Simulation summary

compound  symmetry  system  method  remark  result
the first transition state in the aqueous cleavage of the Mo-O bond of MoO2(OH)-OMoO2OH (a cluster model of MoO3) by F⁻  -  no further explicit waters, etchant at 1 mol/L, a path on which the metal first binds the new group; at this point: Mo-F forms and H transfer  B3LYP-D4/C-PCM  -  Mo–O_LG distance (LG: leaving group) 1.901 angstrom; magnitude of the imaginary wavenumber 492 cm-1; internuclear distance of the nascent Mo–F bond 2.415 angstrom; angle between the incoming and leaving groups at the reaction center 80 degrees
GaF3(01-12) with one added GaF3 unit  -  ligand transfer F* + AlCl(CH3)2 → CH3* + AlFCl(CH3), which hands CH3 to the added Ga atom (originally bonded to 6 F), 2.01 nm² cell  transition-state theory on rev-vdW-DF2//r2SCAN+rVV10  r2SCAN+rVV10 missed its lab check on barriers; a higher saddle may lie on the way; a lower path may exist; the barrier may be largely the molecule's release from another site  log10 of the unimolecular rate constant in s⁻¹ at 150 °C, adsorbed state to transition state -6.7; log10 of the unimolecular rate constant in s⁻¹ at 250 °C, adsorbed state to transition state -3.0; log10 of the unimolecular rate constant in s⁻¹ at 350 °C, adsorbed state to transition state -0.5
bare GaN(10-10)  -  C atom (bonded to 2 H, C and S) of intact adsorbed EtSH, coverage 1.01 per nm²  PBEsol ΔSCF on r2SCAN+rVV10 geometries  its lab check passed, but had no case like this; at best metastable, as a reacted form is lower  C 1s core ionization energy (relative to the vacuum level of the surface with no adsorbate, calibrated using one experimental peak) 291.04 eV
monoclinic hafnia  -  $\mathrm{Nb_{Hf}}$–$\mathrm{O_{i}}$ center, charge -2, spin 1/2, about C1 symmetry, nucleus: Hf with 7 O at 2.03 to 2.33 Å, 3.41 Å from the atom with the most spin  r2SCAN on HSE06 geometries  hardly checked against measurements for such a metal; the isotropic part lacks core polarization  A$_{iso}$(¹⁷⁷Hf) 9.30 MHz; axial part (A∥ − A$_{iso}$)/2 of the ¹⁷⁷Hf hyperfine tensor 0.35 MHz
amorphous In-Ga-Zn oxide (In:Ga:Zn = 1:3:6)  -  O atom (bonded to 1 In, 1 Ga and 1 Zn at 1.89 to 2.07 Å), defect-free, quenched sample 5  LAK on r2SCAN geometries  such values missed their lab check; a learned potential made the glass  NQCC C_Q for ¹⁷O 3.61 MHz
Ru$_2$Al$_3$ intermetallic  I4/mmm  $\mathrm{Os_{Al}}$, energetically preferred site among the inequivalent ones  optB86b-vdW on r2SCAN geometries  not checked against measurements  solution energy of Os relative to bulk Os and bulk Al 2.58 eV
freestanding monolayer h-BN with adsorbed SiHCl$_3$  -  adsorbed without dissociation, 0.74/nm²  r2SCAN+rVV10  not checked against measurements  E$_{ads}$ (negative for stable adsorption) -0.36 eV
In-N bond breaking by HF(aq) in InN modeled as an In(NH$_2$)$_2$(NH$_3$)-NHIn(NH$_2$)$_2$(NH$_3$) cluster  -  with 3 extra explicit water molecules and 1 M etchant, route where the new group first attaches to the metal  ωB97M-V/SMD//B3LYP-D4  this method missed its lab check; the change with temperature is unreliable; the metal has fewer neighbors than in many solids, so may react far more easily than its film; the metal may hold too few waters; ωB97M-V's barriers on metals are below measured ones; forms with a further bridge, which can be much lower, were left out  Gibbs free energy barrier at 80 °C (largest rise from the reactants or any preceding minimum) 53.7 kJ/mol; log10 of the pseudo-first-order Eyring rate constant per bond in s⁻¹ at 80 °C and 1 mol/L etchant 4.9
gaseous BMe(NMe2)2  -  name: bis(dimethylamino)(methyl)borane  binary-encounter-Bethe (BEB) theory on Hartree-Fock orbitals with an ωB97M-V threshold  this method missed its lab check  peak total electron-impact ionisation cross-section 20.2 Å²
a-InGaZnO (In:Ga:Zn = 5:1:3)  -  In atom (neighbours O at 2.02, 2.07, 2.26 and 2.27 Å; H at 1.79 Å; nearest metal Zn at 3.31 Å; 1.79 Å from the defect) at an O vacancy holding two H (charge +2; as one H on metal and a hydroxyl; the missing O was bonded to 2 In, 1 Ga and 1 Zn; nearest metals In at 2.2 Å, Zn at 2.2 Å, In at 2.3 Å, Ga at 2.3 Å and In at 3.4 Å)  r2SCAN  such values missed their lab check, which had only other elements; a learned potential made the glass  ¹¹⁵In nuclear quadrupole coupling constant (C_Q) 247 MHz; quadrupole asymmetry parameter η 0.07
alpha-aluminum oxide  R$\bar{3}$c  $\mathrm{La_{Al}}$, M$_{tot}$ = 2 μ_B at q = +2, M$_{tot}$ = 1 μ_B at q = +1  HSE06  such values missed their lab check  energy released on relaxing charge state +2 from the equilibrium geometry of charge state +1 to its own 0.92 eV; Huang-Rhys parameter for charge state +2, from the relaxed geometry of charge state +1 15; effective mode energy in charge state +2, one-dimensional +2/+1 configuration coordinate 46 meV; energy released on relaxing charge state +1 from the equilibrium geometry of charge state +2 to its own 1.50 eV; Huang-Rhys parameter for charge state +1, from the relaxed geometry of charge state +2 23; effective mode energy in charge state +1, one-dimensional +2/+1 configuration coordinate 57 meV
gaseous VCl3(NHtBu)⁻  -  triplet, anion of: (tert-butylamido)trichlorovanadium  ωB97X-D3(BJ)  -  θ$_{max}$(Cl–V–N) 114 degrees
monoclinic HfO2(010) between TiN(001) electrodes with 3.7 more O per nm²  -  O atom (bonded to 3 Hf at 2.01 to 2.16 Å; 2.7 Å from the defect's centre; 4.1 Å into the monoclinic HfO2(010) from the electrode's outer plane) at H on O's site (2.0 Å into the monoclinic HfO2(010) from the electrode's outer plane) in a stack  r2SCAN ΔSCF  atoms' shifts narrowly missed their lab check; one small model of the interface; the oxide's binding energies are probably too high  O 1s CEBE (zero at E$_F$, scale calibrated to one measured line) 530.78 eV
baddeleyite (zirconium dioxide)  -  $\mathrm{Al_{Zr}}$–$\mathrm{N_{O}}$ center, S = 1/2 center of charge +1 and roughly C1 symmetry, on the O site coordinated by 3 Zr at 2.09 Å on average  PBEsol on HSE06 geometries  this charge is never the stable one  total aluminum spin population 0.00 electrons; total nitrogen spin population 0.72 electrons; total oxygen spin population 0.27 electrons; total zirconium spin population 0.01 electrons
pristine Ir(111)  -  band of the antisymmetric N-C stretch of CH3 bonded to N (the highest in wavenumber of 3 such; one mode per cell) at the reacting site after the step Ti(NMe2)4 → Ti(NMe2)3* + NMe2*, cell covering 1.0 square nanometres  r2SCAN+rVV10  the product may have lower forms  mean length of the bonds involved in the stretch 1.445 angstrom; Cartesian interatomic force constant along the bond 20.2 eV/Å²
gas-phase ion-pair formation e⁻ + MnCp(CO)2(OH2) → MnCp(CO)(OH2)⁻ (as loosely held pieces) + CO⁺ + e⁻  -  -  B2GP-PLYP-D3(BJ)//ωB97X-D3(BJ)  not checked against measurements; the double hybrid and the other functionals disagree  minimum energy thermochemically required for the reaction at 0 K 15.98 eV
Ni$_2$Al$_3$ intermetallic  P$\bar{3}$m1  $\mathrm{Ga_{Al}}$, most stable of the symmetry-inequivalent sites, chemical-potential limits from the pure elements or the onset of spontaneous vacancies, other compounds neglected  PBEsol on r2SCAN geometries  not checked against measurements  solution energy of Ga under Ni-rich conditions, relative to bulk Ga -0.81 eV; solution energy of Ga under Al-rich conditions, relative to bulk Ga 0.22 eV
reaction 1/2 [RhCl(PF3)2]2(g) + 1/6 B2H6(g) → Rh(s) + 1/3 BCl3(g) + 2 PF3(g) + 1/2 H2(g)  -  -  ωB97M(2) with measured sublimation enthalpies  the same calculation in ωB97M-V missed its lab check  reaction enthalpy at 298 K 0.71 eV
HfCp(NMe2)3 adsorbed on Ge(100)-(2×1), with one OH and one H on each dimer, and every OH on the same side of the row  -  adsorbed without dissociation, 0.78/nm²  HSE06-D3//r2SCAN+rVV10  not checked against measurements; partly dissociated, with a bond stretched by over 18%; at best metastable, as a reacted form is lower in r2SCAN+rVV10  E$_{ads}$ (negative for stable adsorption) -1.08 eV
bixbyite indium(III) oxide  -  $\mathrm{W_{In}}$–$\mathrm{O_{i}}$ center, charge +3, C1 symmetry, local vibrational mode: the only one found about its light atoms, mainly a stretch of O-O  RPBE at r2SCAN's lattice  its lab check passed, but had no case like this  mode frequency (harmonic) 886 cm-1
polar orthorhombic (Pca21) Hf0.5Zr0.5O2 with Pr on 18.8% of the cation sites and compensating vacancies on 4.69% of the O sites  -  stress-free, one quasi-random Hf13Zr13Pr6O61 cell, single domain, axis 1 the long one and 3 along the polarization as counted from fluorite  r2SCAN  not checked against measurements; the polar phase is strongly distorted  stress-form piezoelectric constant (e33) -0.25 C/m2; stress-form piezoelectric constant (e31) -0.22 C/m2; stress-form piezoelectric constant (e32) -0.64 C/m2; stress-form piezoelectric constant (e15) 0.12 C/m2; stress-form piezoelectric constant (e24) 0.54 C/m2
amorphous In-Ga-Zn oxide (In:Ga:Zn = 5:1:6)  -  O atom (of a hydroxyl; neighbours In at 2.26 Å (which has 6 O), In at 2.37 Å (6 O), In at 2.39 Å (5 O); H at 0.973 Å; 0.97 Å from the defect) at interstitial H (charge -1; as a hydroxyl; nearest metals Zn at 2.6 Å, In at 2.7 Å, Ga at 2.8 Å, In at 2.9 Å and In at 2.9 Å)  HSE06 on r2SCAN geometries  such values missed their lab check; a learned potential made the glass; it may ionize in a larger cell; metals trap two of the electrons, and in HSE06 such forms are almost never as stable as charge +1  NQCC C_Q for ¹⁷O -5.56 MHz; quadrupole asymmetry parameter η 0.42
reaction SiCl4* → SiCl3* + Cl* on Si-terminated MnP-type RhSi(011) (axes b < a < c) precovered with 3.8 PF3 per nm²  -  1.58 nm² of surface per periodic cell  RPBE//rev-vdW-DF2  the reactant is unbound in this method, so this means little  forward activation barrier from the adsorbed reactant 2.28 eV
zirconium  P6$_3$/mmc  shear plane (10$\bar{1}$0), shear direction [$\bar{1}$2$\bar{1}$0], remaining stresses zero  RPBE  -  Cauchy shear stress τ under 1.4% shear deformation 0.51 GPa; Cauchy shear stress τ under 3.5% shear deformation 1.33 GPa; Cauchy shear stress τ under 5.2% shear deformation 1.92 GPa; Cauchy shear stress τ under 6.1% shear deformation 2.15 GPa; Cauchy shear stress τ under 7% shear deformation 2.33 GPa; Cauchy shear stress τ under 7.8% shear deformation 2.38 GPa